{"formula": "IGZO", "sg": "R3m", "case": "fluorine in an interstitial position, ordered cell, q = -1, no phonon-electron scattering, n_def = 1e20 cm⁻³, isotropic average", "xc": "PBEsol (partly with r2SCAN force constants) + T-matrix and Boltzmann transport", "remark": "the same calculation in r2SCAN missed its lab check on dopants that give free carriers; the defect's scattering is probably a little low; the real, disordered material conducts heat much less well", "lattice thermal conductivity at 300 K (with only the defect's force-constant change, as if it had no mass) [W/(m K)]": 20.5}
{"formula": "aluminium arsenide", "case": "substitutional lithium on the aluminum site, charge state -2, free-carrier scattering neglected, defect concentration 1 × 10²⁰ cm⁻³", "xc": "r2SCAN + T-matrix and Boltzmann transport", "remark": "this method missed its lab check on dopants that give free carriers; the defect's scattering is probably a little low; the change in the bonds probably reaches beyond the atoms calculated", "lattice thermal conductivity at 300 K (free paths limited by boundaries to 20 nm) [W/(m K)]": 6.75, "lattice thermal conductivity at 300 K (free paths limited by boundaries to 100 nm) [W/(m K)]": 13.9, "lattice thermal conductivity at 300 K (free paths limited by boundaries to 1000 nm) [W/(m K)]": 25.6}
{"formula": "3C-carborundum", "sg": "F4̄3m", "case": "substitutional gallium on the carbon site, defect density 1e20 cm-3, +2 charge state, 3 unpaired spins, electron-phonon scattering not included", "xc": "HSE06 (partly with r2SCAN force constants) + T-matrix and Boltzmann transport", "remark": "the same calculation in r2SCAN missed its lab check on dopants that give free carriers; leaves out scattering by the defect's spin or reorientation; may not be converged in the phonon mesh; from a small supercell, whose images affect the defect strongly", "lattice thermal conductivity at 300 K (with only the defect's mass change) [W/(m K)]": 251}
{"formula": "rutile SnO2", "sg": "P42/mnm", "case": "Nb on Sn's site, charge +1, no free-carrier scattering, 1e20 defects/cm³, averaged over directions", "xc": "r2SCAN + T-matrix and Boltzmann transport", "remark": "this method missed its lab check on dopants that give free carriers; the change in the bonds probably reaches beyond the atoms calculated", "lattice thermal conductivity at 300 K (with only the defect's mass change) [W/(m K)]": 46.1}
{"formula": "aluminium nitride", "case": "lithium in an interstitial position, charge state +1, free-carrier scattering neglected, defect concentration 1 × 10²⁰ cm⁻³", "xc": "HSE06 (partly with r2SCAN force constants) + T-matrix and Boltzmann transport", "remark": "the same calculation in r2SCAN missed its lab check on dopants that give free carriers; the defect's scattering is probably a little low", "lattice thermal conductivity at 300 K (perpendicular to c) [W/(m K)]": 247, "lattice thermal conductivity at 300 K (along c) [W/(m K)]": 228}
{"formula": "zinc-blende AlP", "sg": "F-43m", "case": "Na on Al's site, charge -2, no free-carrier scattering, 1e20 defects/cm³", "xc": "HSE06 (partly with r2SCAN force constants) + T-matrix and Boltzmann transport", "remark": "the same calculation in r2SCAN missed its lab check on dopants that give free carriers", "lattice thermal conductivity at 300 K (with only the defect's mass change) [W/(m K)]": 104}
{"formula": "c-boron monoarsenide", "case": "substitutional hydrogen on the arsenic site, charge q = 0, with off-site relaxation of H, n_def = 1×10²⁰ cm⁻³", "xc": "HSE06 (partly with r2SCAN force constants) + T-matrix and Boltzmann transport", "remark": "the same calculation in r2SCAN missed its lab check; from a small supercell, whose images affect the defect strongly", "lattice thermal conductivity at 300 K (free paths limited by boundaries to 20 nm) [W/(m K)]": 16.1, "lattice thermal conductivity at 300 K (free paths limited by boundaries to 100 nm) [W/(m K)]": 33.9, "lattice thermal conductivity at 300 K (free paths limited by boundaries to 1000 nm) [W/(m K)]": 54.8}
{"formula": "beta-trisilicon tetranitride", "sg": "P6₃/m", "case": "substitutional iron on the silicon site, orientation-averaged, defect charge -2, spin moment 4 μ_B, concentration 1·10²⁰ cm⁻³, neglecting scattering by free electrons and holes", "xc": "r2SCAN + T-matrix and Boltzmann transport", "remark": "this method missed its lab check on dopants that give free carriers; the defect's scattering is probably a little low; leaves out scattering by the defect's spin or reorientation; may not be converged in the phonon mesh; this method makes the pure crystal's conductivity far too high", "lattice thermal conductivity at 300 K (with only the defect's force-constant change) [W/(m K)]": 76.4}
{"formula": "magnesia", "case": "substitutional gold on the magnesium site, charge state -1, free-carrier scattering neglected, defect concentration 1 × 10²⁰ cm⁻³", "xc": "PBEsol (partly with r2SCAN force constants) + T-matrix and Boltzmann transport", "remark": "the same calculation in r2SCAN missed its lab check on dopants that give free carriers; may not be converged in the phonon mesh", "lattice thermal conductivity at 300 K (with only the defect's mass change) [W/(m K)]": 41.9}
{"formula": "sapphire (aluminium oxide)", "case": "phosphorus in an interstitial position, direction-averaged, q = +3, n_def = 1e20 cm⁻³, carrier-phonon scattering not included", "xc": "PBEsol (partly with r2SCAN force constants) + T-matrix and Boltzmann transport", "remark": "the same calculation in r2SCAN missed its lab check on dopants that give free carriers; the defect's scattering is probably a little low", "lattice thermal conductivity at 300 K (free paths limited by boundaries to 20 nm) [W/(m K)]": 9.20, "lattice thermal conductivity at 300 K (free paths limited by boundaries to 100 nm) [W/(m K)]": 14.2, "lattice thermal conductivity at 300 K (free paths limited by boundaries to 1000 nm) [W/(m K)]": 21.1}
{"formula": "cubic diamond (carbon)", "case": "substitutional selenium atom, charge state +2, free-carrier scattering neglected, defect concentration 1 × 10²⁰ cm⁻³", "xc": "r2SCAN + T-matrix and Boltzmann transport", "remark": "this method missed its lab check on dopants that give free carriers", "lattice thermal conductivity at 300 K (with only the defect's mass change) [W/(m K)]": 587, "lattice thermal conductivity at 300 K (with only the defect's force-constant change) [W/(m K)]": 1290}
{"formula": "monoclinic gallia", "case": "substitutional hafnium on the gallium site, Ga_oct site, charge state +1, n_def = 1 × 10²⁰ cm⁻³, scattering by free carriers not included, isotropic average", "xc": "HSE06 (partly with r2SCAN force constants) + T-matrix and Boltzmann transport", "remark": "the same calculation in r2SCAN missed its lab check on dopants that give free carriers; the defect's scattering is probably a little low", "lattice thermal conductivity at 300 K (with only the defect's force-constant change) [W/(m K)]": 15.2}
{"formula": "gallium(III) nitride", "case": "substitutional copper on the gallium site, spin-1/2 defect with q = -1, phonon-electron scattering omitted, mean over crystal directions", "xc": "PBEsol (partly with r2SCAN force constants) + T-matrix and Boltzmann transport", "remark": "the same calculation in r2SCAN missed its lab check on dopants that give free carriers; the defect's scattering is probably a little low; leaves out scattering by the defect's spin or reorientation; sensitive to a small gap between the defect's levels", "lattice thermal conductivity at 300 K (1e17 defects/cm³) [W/(m K)]": 221, "lattice thermal conductivity at 300 K (1e18 defects/cm³) [W/(m K)]": 202, "lattice thermal conductivity at 300 K (1e19 defects/cm³) [W/(m K)]": 147, "lattice thermal conductivity at 300 K (1e20 defects/cm³) [W/(m K)]": 62.6}
{"formula": "germanium", "case": "substitutional titanium atom, uncharged defects, concentration 1×10^20 cm^-3", "xc": "PBEsol (partly with r2SCAN force constants) + T-matrix and Boltzmann transport", "remark": "the same calculation in r2SCAN missed its lab check; from a small supercell, whose images affect the defect strongly; the host's gap nearly or wholly closes in this functional", "lattice thermal conductivity at 300 K (free paths limited by boundaries to 20 nm) [W/(m K)]": 5.44, "lattice thermal conductivity at 300 K (free paths limited by boundaries to 100 nm) [W/(m K)]": 9.45, "lattice thermal conductivity at 300 K (free paths limited by boundaries to 1000 nm) [W/(m K)]": 14.5}
{"formula": "wurtzite beryllia", "sg": "P6₃mc", "case": "substitutional zinc on the beryllium site, -2 charge state, excluding phonon scattering by free carriers, isotropic average", "xc": "HSE06 (partly with r2SCAN force constants) + T-matrix and Boltzmann transport", "remark": "the same calculation in r2SCAN missed its lab check on dopants that give free carriers; the defect's scattering is probably a little low", "lattice thermal conductivity at 300 K (1e17 defects/cm³) [W/(m K)]": 381, "lattice thermal conductivity at 300 K (1e18 defects/cm³) [W/(m K)]": 368, "lattice thermal conductivity at 300 K (1e19 defects/cm³) [W/(m K)]": 286, "lattice thermal conductivity at 300 K (1e20 defects/cm³) [W/(m K)]": 111, "lattice thermal conductivity at 300 K (1e21 defects/cm³) [W/(m K)]": 29.1}
{"formula": "zinc(II) oxide", "case": "directionally averaged", "xc": "HSE06 (partly with r2SCAN force constants) + Boltzmann transport (3- and 4-phonon and isotope scattering)", "remark": "not checked against measurements", "lattice thermal conductivity at 300 K (free paths limited by boundaries to 20 nm) [W/(m K)]": 11.0, "lattice thermal conductivity at 300 K (free paths limited by boundaries to 100 nm) [W/(m K)]": 22.6, "lattice thermal conductivity at 300 K (free paths limited by boundaries to 1000 nm) [W/(m K)]": 39.4}
{"formula": "elemental silicon", "case": "substitutional selenium atom, charge state +1, 1 unpaired electron, free-carrier scattering neglected, defect concentration 1 × 10²⁰ cm⁻³", "xc": "r2SCAN + T-matrix and Boltzmann transport", "remark": "this method missed its lab check on dopants that give free carriers; leaves out scattering by the defect's spin or reorientation", "lattice thermal conductivity at 300 K (with only the defect's mass change) [W/(m K)]": 98.7, "lattice thermal conductivity at 300 K (with only the defect's force-constant change) [W/(m K)]": 90.5}
{"formula": "indium(III) phosphide", "case": "substitutional hydrogen on the phosphorus site, q = 0, H displaced into an interstitial–vacancy-like geometry, n_def = 1 × 10²⁰ cm⁻³", "xc": "PBEsol (partly with r2SCAN force constants) + T-matrix and Boltzmann transport", "remark": "the same calculation in r2SCAN missed its lab check", "lattice thermal conductivity at 300 K (with only the defect's mass change) [W/(m K)]": 45.4, "lattice thermal conductivity at 300 K (with only the defect's force-constant change) [W/(m K)]": 14.7}